Calculations on an I4/mmm barium peroxide (001)/Pnma strontium stannate (010) stack with r2SCAN+rVV10 yield a work of separation of 0.707 J/m², a shortest distance across of 2.28 Å and an interface dipole of -0.643 eV.

With r2SCAN+rVV10, we obtain for a Fm3̄m rhodium(100)/P6̄m2 tungsten mononitride (101̄2) stack a work of separation of 5.13 J/m², a shortest distance across of 2.35 Å and a contact potential of 0.529 eV.

With r2SCAN+rVV10, we obtain for Pm-3m TbHg(100) on I-42d MgGeAs2(001) (remark: this method failed a lab check: work of separation) a work of separation of 3.20 J/m².

Calculations on Cmcm CaPtO3(010) on Fm-3m ZrO2(111) with r2SCAN+rVV10 yield a work of separation of 1.59 J/m², a shortest distance across of 2.05 Å and an interface dipole of 1.92 eV.

Calculations on a Fm3̄m strontium sulfide (100)/Pca2₁ zirconia(110) stack with r2SCAN+rVV10 yield a work of separation of 0.877 J/m², a shortest distance across of 2.46 Å and an interface dipole of -0.370 eV.

With r2SCAN+rVV10, we obtain for a film of copper(001) on corundum-type indium oxide (011̄2) (remark: this method failed a lab check: a work of adhesion's change between two substrates) a work of separation of 1.79 J/m², a work of adhesion (at most twice the metal's surface energy) of 1.79 J/m² and a contact angle of 96.4 degrees.

With r2SCAN+rVV10, we obtain for Pnma NiSi(001) on I4/mcm CuAl2(110) a work of separation of 2.63 J/m², a shortest distance across of 2.38 Å and a contact potential of 0.0711 eV.

With r2SCAN+rVV10, we obtain for P4/mmm TiAlN2(001) [rock salt (100)] on Pca21 ZrO2(110) (remark: this method failed a lab check: work of separation) a work of separation of 2.02 J/m².

With r2SCAN+rVV10, we obtain for a Pm3̄m strontium zirconate (110)/Fm3̄m rubidium bromide (110) stack, lattice match 3 a work of separation of 0.533 J/m², a shortest distance across of 2.79 Å and an interface dipole of 1.20 eV.

Calculations on a P6₃/mcm Zr₅Ge₃(101̄0)/I4̄2d cadmium germanium arsenide (110) stack with r2SCAN+rVV10 (remark: this method failed a lab check: work of separation) yield a work of separation of 2.53 J/m².

With r2SCAN+rVV10, we obtain for a Pm3̄m thorium monotelluride (110)/R3̄m RbSmO₂(101̄4) stack (remark: this method failed a lab check: work of separation) a work of separation of 1.00 J/m².

With r2SCAN+rVV10, we obtain for a Fm3̄m gold(111)/Pbca zinc monoantimonide (010) stack (remark: this method failed a lab check: work of separation) a work of separation of 1.50 J/m².